r2SCANh gives Mg4HgS5 in Cmc21 a calculated band gap Eg of 3.4 eV.